With LAK on r2SCAN geometries, we obtain for GaN (P63mc) with Mn on 2.78% of the Ga sites (1.2×10²¹ cm⁻³) (periodic array of neutral dopants, at the undoped r2SCAN lattice, site symmetry 3m, no spin-orbit coupling) (remark: not checked against measurements) a mean energy of the majority-spin Mn d level in the valence band (above the valence band edge) of -0.45 eV, a bottom of the majority-spin Mn d level in the valence band (above the valence band edge) of -0.67 eV, a top of the majority-spin Mn d level in the valence band (above the valence band edge) of -0.27 eV, a filling of the majority-spin Mn d level in the valence band of 100 % and a share on Mn of the majority-spin Mn d level in the valence band of 31 %.